We ran r2SCAN meta-GGA on a Ga atom (bonded to 5 O; 3.55 Å from the defect) at interstitial H (charge +1; as a hydroxyl; nearest metals Zn at 2.4 Å, Zn at 2.5 Å, Zn at 2.6 Å, Ga at 2.6 Å and In at 2.6 Å) in amorphous InGaZnO4 (cooled at 270 K/ps) (remark: not checked against measurements; a learned potential made the glass; without the cell's charged background, about 0.2 eV higher per unit of positive charge; with the core hole its sign may differ) and found that its initial-state ΔBE(Ga 1s) vs. the Ga mean in the defect-free film is -0.05 eV and its change in the atom's initial-state Ga 1s binding energy on introducing the defect is 0.06 eV.
When an isolated neutral Be–W atom pair (lowest electronic state found, relative to the separated-atom limit) is calculated with scalar-relativistic MP2 (remark: not checked against measurements; lacks spin-orbit coupling, which matters here), the interatomic potential at 0.7 Å is 157.2 eV, the interatomic potential at 0.8 Å is 94.97 eV, the interatomic potential at 0.9 Å is 57.86 eV, the interatomic potential at 1 Å is 35.76 eV, the interatomic potential at 1.1 Å is 22.74 eV and the interatomic potential at 1.2 Å is 15.10 eV.
We ran ωB97M-V//r2SCAN+rVV10 on the reaction GaH(g) + H* → GaH2* (insertion in a surface bond) at a surface N atom on H-covered GaN(000-1) surface (75% H coverage of the top-layer atoms, lateral cell area 1.05 nm²) (remark: not checked against measurements) and found that its adsorption energy before reaction, E(adsorbed) − E(separated) is -1.44 eV and its energy of reaction, from isolated reactants to product is -1.50 eV.
We ran ωB97M-V//PBE0-D3(BJ) in PySCF on the gas-phase reaction TaCl4(OCH2CF3) → TaCl4 + OCH2CF3 (remark: not checked against measurements; unsure, as CCSD(T) disagrees) and found that its bond dissociation enthalpy at 298 K is 373.7 kJ/mol.
We ran HSE06 on r2SCAN geometries on an In atom (neighbours O at 2.04, 2.08, 2.08, 2.24 and 2.25 Å; nearest metal Ga at 3.06 Å; 5.02 Å from the defect) at an O vacancy (charge +1; the missing O was bonded to 3 Ga; nearest metals Ga at 1.7 Å, Ga at 1.8 Å, Ga at 1.9 Å, Zn at 3.5 Å and Zn at 3.5 Å) in amorphous In-Ga-Zn oxide (In:Ga:Zn = 1:3:2) (remark: a learned potential made the glass; this form is never the stable one in HSE06) and found that its s-orbital spin population in the atom's PAW sphere is 0.002 electrons, its p component of the local spin magnetization in the PAW sphere is 0.001 electrons and its net spin of d character in the atom's projector augmented-wave sphere is 0.001 electrons.
We ran rev-vdW-DF2 on an ordered monolayer of the silanetriol C6H3F5O3Si (O-H* + R-Si(OH)3 → O-Si(OH)2R* + H2O, R = pentafluorophenyl) on α-cristobalite SiO2(101) with 4.9 single silanols per nm² (2.45 molecules per nm², 1 per cell) (remark: this kind of calculation missed its lab check; such changes were mostly too negative; the silanes aren't cross-linked) and found that its vacuum level shift ΔE_vac on coating, excluding band bending is 0.63 eV.
When an Ca atom inserted into amorphous Al2O3 (net charge +2, mean of the cells) is calculated with PBEsol on r2SCAN geometries (remark: not checked against measurements; a learned potential made the glass; may be too low, as a lower state was found), the overall barrier to travel 10 Å from the most stable position is 3.77 eV.
When Y-substituted wurtzite Al0.67Sc0.33N (16.7% cation-site substitution) ((0001)-oriented film at +3% biaxial strain, single Al24Sc16Y8N48 special quasirandom structure) is calculated with r2SCAN+rVV10, the average effective coordination number of Al is 3.9, the average bond distance of Al to its bonded neighbors is 1.942 Å, the average effective coordination number of Sc is 4.3, the average bond distance of Sc to its bonded neighbors is 2.140 Å, the average effective coordination number of Y is 4.5 and the average bond distance of Y to its bonded neighbors is 2.273 Å.
When an isolated neutral Sr–Ta atom pair (lowest electronic state found, relative to the separated-atom limit) is calculated with scalar-relativistic Hartree-Fock (remark: not checked against measurements; lacks spin-orbit coupling, which matters here), the interatomic potential at 1.1 Å is 151.9 eV, the interatomic potential at 1.2 Å is 100.6 eV, the interatomic potential at 1.3 Å is 67.87 eV, the interatomic potential at 1.4 Å is 46.36 eV, the interatomic potential at 1.5 Å is 31.61 eV and the interatomic potential at 1.6 Å is 21.69 eV.
When the gas-phase reaction [WOF4]2 → 2 WOF4 is calculated with a collision-limit estimate on PBE0-D3(BJ) (remark: not checked against measurements; at the collision or kT/h limit), the log10 of the upper limit to the high-pressure-limit rate constant (s⁻¹) at 200 °C is 13.0, the log10 of the upper limit to the high-pressure-limit rate constant (s⁻¹) at 300 °C is 13.1 and the log10 of the upper limit to the high-pressure-limit rate constant (s⁻¹) at 400 °C is 13.1.
When HfCl4 adsorbed on a full inhibitor layer of 1,3-dimethylimidazol-2-ylidene (bound by IMe → C5H7N2* + ½ H2; 3.4 per nm²) on clean Cu(111) surface (1.48 nm² periodic slab model) is calculated with transition-state theory on optB88-vdW//r2SCAN+rVV10 (remark: not checked against measurements; the adsorbed precursor has a lower state, perhaps behind a barrier; with estimated vibrations), the Arrhenius activation energy E_a,des for desorption of the intact molecule, T = 250 °C is 0.73 eV, the lg(k_des/s⁻¹), molecular desorption, T = 150 °C is 8.1, the lg(k_des/s⁻¹), molecular desorption, T = 250 °C is 9.8 and the lg(k_des/s⁻¹), molecular desorption, T = 350 °C is 10.9.
When a substitutional Mn impurity in diamond (carbon) is calculated with DD-RSH-CAM (remark: less sure for a partly filled d or f shell; this method missed its lab check), the transition level ε(+1/0) measured from the VBM is 1.83 eV, the transition level ε(+1/0) measured down from the CBM is 3.73 eV, the transition level ε(0/-1) measured from the VBM is 3.27 eV and the transition level ε(0/-1) measured down from the CBM is 2.29 eV.
We ran rev-vdW-DF2//r2SCAN+rVV10 on the ligand transfer F* + AlCl(CH3)2 → CH3* + AlFCl(CH3), which hands CH3 to a top Sc atom (originally bonded to 5 F) on (100) ScF3 at the fivefold site (in-plane supercell area: 1.62 nm2) (remark: r2SCAN+rVV10 missed its lab check on barriers; a higher saddle may lie on the way; a lower path may exist; the barrier may be largely the molecule's release from another site; the product has a lower form) and found that its overall barrier including desorption (largest rise from any state to a later one) is 3.20 eV.
We ran ωB97M-V//PBE0-D3(BJ) on the gas-phase reaction RuH2(PF3)4 → Ru(PF3)4 + H2 (remark: not checked against measurements) and found that its enthalpy of reaction at 298 K is 164.4 kJ/mol.
When an In atom (bonded to 6 O; 3.23 Å from the defect) at interstitial H (charge -1; as H on metal; nearest metals Zn at 1.7 Å, Zn at 1.7 Å, Zn at 1.8 Å, Zn at 2.8 Å and In at 3.2 Å) in amorphous In-Zn oxide (In:Zn = 1:2) is calculated with r2SCAN meta-GGA (remark: such values missed their lab check, which had only other elements; a learned potential made the glass; it may ionize in a larger cell; usually not the lowest form at this charge), the C_Q(¹¹⁵In) is -88 MHz and the quadrupolar asymmetry is 0.28.
We ran rev-vdW-DF2 on the MnP-type RhSi(011) slab in which one Rh atom 0.5 Å below the Si-terminated surface is replaced by As (cell edges b₀ < a₀ < c₀, As sits off the site in the optimized structure) (remark: this method missed its lab check on pure metals; metastable, as the impurity lies lower away from the site; reference state: a whole plane shifted sideways, so it may depend on the slab's size) and found that its segregation energy E_seg with respect to the same type of site at a depth of 3.3 Å (negative if this site is favoured) is -1.39 eV.
When the reaction [C6H13S]* + HfCl4 → Cl* + [C6H13S]HfCl3 at a full inhibitor layer of hexanethiol (bound by HexSH + OH* → C6H13S* + H2O; 4.2 per nm²) on a-HfO2 slab with 6.7 surface OH per nm² (1.19 nm² periodic slab model) is calculated with r2SCAN+rVV10 (remark: not checked against measurements; one patch of a glass that a learned potential made; other bonds change too; the separated products may be too high), the energy of the separated products relative to the separated reactants is 0.44 eV.
We ran HSE06 hybrid DFT on wurtzite GaN with Ca on 12.5% of the cation sites and Hf on 12.5% of the cation sites (stress-free, one quasi-random Ga36Ca6Hf6N48 cell) (remark: this method missed its lab check) and found that its calculated bandgap energy (counting any defect levels) is 2.37 eV.
We ran HSE06 (relaxed in HSE06) on the O2 interstitial in amorphous In-Zn oxide with a cation ratio of In:Zn = 1:5 (site beside a cavity, triplet O2 when q = 0, metal-bonded through only one O, O–Zn bond length 2.34 Å) (remark: a learned potential made the glass; not checked against measurements, and a related check on crystals missed; one site in one model; includes a lasting rearrangement of the glass) and found that its transition level ε(0/-2) measured down from the CBM is 0.36 eV, its transition level ε(0/-1) measured down from the CBM is 1.13 eV and its transition level ε(-1/-2) measured down from the CBM is -0.42 eV.
When the arsenic interstitial (As_i) in diamond-cubic germanium (space group No. 227) (defect charge of -1) is calculated with r2SCAN + T-matrix (remark: not checked against measurements; rough, as an atom is too loosely held to be harmonic), the frequency of resonant phonon scattering is 1.2 THz.
When the NbOI2-type NbOCl2 monolayer (at +2% strain along the metal-oxygen chain axis with the other axis held, relaxed from a polar start) is calculated with r2SCAN+rVV10 (remark: not checked against measurements), the minimum bond length d(Nb–O) for Nb in 6-fold coordination is 1.79 Å, the max. Nb-O distance (Nb CN = 6) is 2.15 Å, the minimum bond length d(Nb–Cl) for Nb in 6-fold coordination is 2.44 Å and the max. Nb-Cl distance (Nb CN = 6) is 2.52 Å.
We ran HISS on an O vacancy with added N near the interface of amorphous SiO2 on amorphous InGaZnO4 (1.2 Å into the amorphous InGaZnO4 from interface 2) (remark: one site in one model; includes a wider rearrangement of the stack; a lower structure may be missing; not checked against measurements) and found that its binding energy E_b referenced to an isolated N atom, positive for a bound state, with the defect charge unchanged at +2 is 1.86 eV, its dissociation energy for release of a free N atom, E_F = E_VBM of a-InGaZnO4 is 2.19 eV and its energy required to remove the N atom to a free atom, with the Fermi level at midgap of amorphous InGaZnO4 is 1.86 eV.
When an isolated Ru adatom on Mo(110) with 25% Ge in the top layer is calculated with r2SCAN+rVV10 (remark: the added element's arrangement is assumed), the adatom–Mo bond length (shortest) at the most stable site is 2.38 Å, the vertical distance above the outermost atom of the clean surface, at the minimum-energy site is 1.33 Å, the net atomic charge from Bader analysis at the most stable site is -0.59 e and the adatom spin moment magnitude (Hirshfeld) at the preferred adsorption site is 0.28 Bohr magnetons.
We ran r2SCAN+rVV10 on a freestanding (001)-oriented monoclinic ZrO2 (P21/c) thin film with a thickness of 6 cation layers (both surfaces substituted, each with 1 × (3 O → 2 N) per 27 Å²) (remark: not checked against measurements; the k-mesh can miss a band edge) and found that its depth of the bulk conduction band minimum below the mean vacuum level of the two faces is 3.76 eV.
When the aqueous cleavage of the Si-O bond of SiH-O at a corner of the cage Si4O6, whose other corners bear H (a cluster model of hydrogen silsesquioxane) by F⁻ (3 extra explicit H2O, [etchant] = 1 M, associative pathway) is calculated with PBE0-D3(BJ)/SMD//B3LYP-D4 (remark: this method missed its lab check), the Gibbs free energy of the reactant complex relative to the separated reactants at 25 °C is 40.6 kJ/mol, the ΔG(separated reactants → intermediate adduct) at 25 °C is -0.3 kJ/mol, the relative free energy of TS2 at 25 °C (Si-O cleavage, separated reactants taken as zero) is 4.6 kJ/mol and the G(product complex) − G(separated reactants) at 25 °C is -56.6 kJ/mol.
We ran CCSD(T)//PBE0-D3(BJ) on the gas-phase reaction Ti(nPr)(OMe)3 → TiH(OMe)3 + propene (remark: not checked against measurements) and found that its enthalpy of reaction at 298 K is 114.6 kJ/mol.
When the oxidation of the Ga–As bond in the GaAs cluster model Ga(OH)2(H2O)-AsH2 by H2O2 in aqueous solution (explicit solvation by 3 extra waters, 1 molar etchant, oxidation in more than one elementary step) is calculated with DLPNO-CCSD(T)/CBS//B3LYP-D4 plus ωB97M-V/SMD solvation (remark: this method missed its lab check; includes the metal's uptake of water; the metal may hold too few waters), the Gibbs free energy of the reactant complex relative to the separated reactants at 25 °C is 5.1 kJ/mol, the Gibbs energy of the first transition state relative to the separated reactants (As-O forms, O-O breaks and 2 H transfers, 25 °C) is 96.6 kJ/mol, the Gibbs energy of the first intermediate relative to the separated reactants (with the bond whole and no new group other than water on the metal after the oxidant has split, 25 °C) is -240.9 kJ/mol, the free energy at 25 °C of the second activated complex (2 hydrogen transfers) relative to the sum of the individual reactant free energies is -234.8 kJ/mol, the Gibbs energy of the second intermediate relative to the separated reactants (with the bond whole and no new group other than water on the metal after the oxidant has split, 25 °C) is -269.0 kJ/mol and the Gibbs energy of the third transition state relative to the separated reactants (Ga-O forms and Ga-As breaks, 25 °C) is -248.1 kJ/mol.
When an intermediate of the gas-phase abstraction Ta(CH3)3Cl2 + SiH3 → Ta(CH3)3Cl + SiH3Cl (doublet, with both the old and the new bonds) is calculated with ωB97X-D3(BJ), the molar entropy at 298 K and 1 bar referenced to the isolated reactants is -154.7 J/(mol K), the internuclear distance R(Ta–Si) of the additional bond between the two reactant fragments is 2.67 Å, the Mayer bond order for the additional inter-reactant Ta-Si bond is 0.59, the Hirshfeld fragment charge (first reactant) is -0.05 e and the excess of spin-up over spin-down electrons on the first reactant's atoms is 0.71.
When Ni(111) with adsorbed SiOC(CH3)(CHC(CH3)(O)) is calculated with r2SCAN+rVV10//rev-vdW-DF2 (remark: the same calculation in rev-vdW-DF2 missed its lab check), the E_f (vs. CH4(g), H2O(g), SiH4(g), H2(g)) is 3.54 eV.
When NH3/Ir(111) (methylcyclopentadienyl precoverage 1.9 nm⁻²) (periodic surface cell of 1.61 square nanometres) is calculated with rev-vdW-DF2, the minimum adsorbate–surface N–Ir distance is 2.16 Å and the r_max(N–H), adsorbate-internal bonds is 1.03 Å.
We ran DFT-LDA on ZrO2 (Pca2₁) doped with Ge at 6.25% of the cation sublattice (Zr30Ge2O64 SQS supercell, one configuration, matched to the polar phase's (001) plane at +2% biaxial strain, own lowest-energy orientation) (remark: not checked against measurements) and found that its energy difference from the polar Pca2_1 film, E − E_film(Pca2_1) is -9.5 meV per formula unit.
We ran ωB97X-D3(BJ) on the transition state of the gas-phase reaction Ru(C2H5)Cp(CO) + Si(OOH)(OSiH3)3 → RuH(OOSi(OSiH3)3)(C2H5)Cp(CO) (singlet path; second reactant: a molecular model of a hydroperoxide; surface modeled: silica) and found that its breaking H–O bond length is 1.38 Å, its Mayer bond order for the H-O bond being cleaved is 0.28, its distance between the Ru and H atoms of the bond being made is 1.61 Å, its Mayer bond order (MBO) of the Ru–H bond being formed is 0.56, its distance between the Ru and O atoms of the bond being made is 2.16 Å and its Mayer bond order (MBO) of the Ru–O bond being formed is 0.39.